Simulation summary

Formula & Symmetry & Case & experiment & Method & Remark & Result \\
\hline
GaSiO$_{3}$ & P$\bar{3}$1m & - & - & GGA-PBEsol & - & density 4.22 g/cm³; energy above competing phases 11 meV/atom \\
Gd$_{2}$SnI$_{2}$ & P$\bar{3}$m1 & temperature: 300 & - & HSE06+D3 & without scattering by electrons or spins, k-mesh untested & lattice thermal conductivity in its best direction at 300 K by the Boltzmann equation in HSE06 4.88 W/(m K); mean lattice thermal conductivity with one isotope of each element at 300 K by the Boltzmann equation in HSE06 3.70 W/(m K); lattice thermal conductivity along a at 300 K by the Boltzmann equation in HSE06 4.88 W/(m K); lattice thermal conductivity along b at 300 K by the Boltzmann equation in HSE06 4.88 W/(m K); lattice thermal conductivity along c at 300 K by the Boltzmann equation in HSE06 1.21 W/(m K) \\
eta-Hf$_{3}$N$_{2}$ & - & - & - & r²SCAN & - & density 13.50 g/cm³; energy above competing phases -28 meV/atom; cohesive energy 7.34 eV/atom; states at Fermi level 0.251 per eV per atom \\
LaMg$_{6}$In$_{6}$ & Immm & - & - & r²SCAN & - & energy of formation -0.3 eV per atom \\
Fe7Rh & Im-3m & - & - & r2SCAN+DMFT at 600 K with a fixed double counting & - & daylight transmittance of a metal's 10 nm film by DMFT 18 %; paramagnet's gap in DMFT's optics 0.0 eV; weight of the conductivity under 0.5 eV by DMFT, as a share of the bands' 59 %; absorption coefficient at 5000 nm by DMFT 38.0 per μm; reflectance at 5000 nm by DMFT 88 %; solar absorptance of a flat surface by DMFT 28.1 % \\
Ge$_{2}$Te$_{3}$ & R$\bar{3}$ & - & - & HSE06+D3 & - & net moment 0.0 μB per atom \\
Sc$_{3}$RhC$_{4}$ & C2/m & - & - & r²SCAN & - & root-mean-square Fermi velocity 3.11 10⁵ m/s; plasma frequency along a 2.42 eV; plasma frequency along b 1.41 eV; plasma frequency along c 2.25 eV \\
orthorhombic dicalcium germanide & - & start: r²SCAN, carriers: holes & - & G0W0@r2SCAN & - & hole mass by G0W0, in the lightest direction 0.17 mₑ; hole mass by G0W0, in the heaviest direction 2.24 mₑ; assured density-of-states mass of the holes by G0W0 0.77 mₑ; complexity factor of the holes by G0W0 2.5; assured complexity factor of the holes by G0W0 2.5 \\
Ca$_{2}$(O$_{2}$)Cl$_{2}$ & C2/m & (001) face & - & r²SCAN & - & surface energy 0.0 J/m² \\
Ca2Cd2TeSe3 & C2 & - & - & HSEsol & - & electronic permittivity 4.80; lowest optical vibration at Γ 47 cm⁻¹; highest vibration at Γ, with the longitudinal shift 250 cm⁻¹ \\
Ti2Co3Sn2 & R3m & j: 0.1, double counting: fixed, bands: r2scan, kelvin: 600, wavelength: 5000 & - & r2SCAN+DMFT at 600 K with J = 0.1 eV and a fixed double counting & - & paramagnet's gap in DMFT's optics 0.0 eV; reflectance at 5000 nm by DMFT 61 %; absorption coefficient at 5000 nm by DMFT 9.7 per μm; weight of the conductivity under 0.5 eV by DMFT, as a share of the bands' 94 %; solar absorptance of a metal's flat surface by DMFT 45.7 %; daylight transmittance of a metal's 10 nm film by DMFT 18 % \\
Sr$_{3}$Ga$_{3}$N$_{5}$ & C2/c & - & - & Boltzmann equation in r2SCAN & - & share of the lattice thermal conductivity that is tunnelling between modes at 300 K by the Boltzmann equation in r2SCAN 20.01 %; mean width of the phonons, as a share of their frequency, in r2SCAN at 300 K 2.1 % \\
LaAg$_{4}$Ga$_{2}$ & Cmmm & (130) face & - & r²SCAN & - & surface energy 1.0 J/m² \\
Al$_{4}$GeO$_{7}$ & Pmn2$_{1}$ & - & - & r²SCAN & - & density 3.04 g/cm³; energy above competing phases 163 meV/atom; cohesive energy 6.00 eV/atom \\
Mg2TiO4 & P4122 & - & - & HSE06 & - & computed band gap 5.2 eV \\
HfTaAlC & P6$_{3}$mc & - & - & r²SCAN & - & volume 15 Å³ per atom \\
Y$_{4}$As$_{3}$ & R$\bar{3}$m & - & - & rev-vdW-DF2 & - & net moment 0.0 μB per atom \\
Mg$_{2}$CdTe$_{3}$ & Cc & - & - & r2SCAN with the gap of HSE06, with independent particles & - & highest principal long-wave refractive index 2.39; energy of the single oscillator that stands for its dispersion 5.3 eV \\
gadolinium sesquichloride & C2/m & - & band gap = 0.85 eV (electrical measurements) & HSE06 & - & computed least direct gap 1.19 eV \\
InGaO$_{2}$ & Pbca & - & - & HSE06 & - & computed band gap 1.1 eV \\
ScIn$_{3}$S$_{6}$ & R3 & temperature: 300 & - & Boltzmann equation in the hybrid HSE06 & - & mean lattice thermal conductivity at 300 K by the Boltzmann equation in HSE06 2.58 W/(m K); lattice thermal conductivity in its worst direction at 300 K by the Boltzmann equation in HSE06 2.43 W/(m K); ratio of the best direction's lattice thermal conductivity to the worst's at 300 K by the Boltzmann equation in HSE06 1.18; mean width of the phonons, as a share of their frequency, at 300 K by the Boltzmann equation in HSE06 3.30 %; share of the lattice thermal conductivity that is tunnelling between modes at 300 K by the Boltzmann equation in HSE06 10.00 % \\
BaHg2O3 & Immm & (110) surface & - & r²SCAN & perhaps lowered by a distortion & surface energy 0.7 J/m² \\
ThRu$_{3}$B$_{2}$ & P6/mmm & - & - & r²SCAN & - & net moment 0.0 μB per atom \\
Rb$_{3}$TlBe$_{2}$F$_{8}$ & P$\bar{3}$m1 & - & - & r2SCAN0 & - & electronic permittivity 2.06; lowest optical vibration at Γ -62 cm⁻¹; highest vibration at Γ, with the longitudinal shift 946 cm⁻¹ \\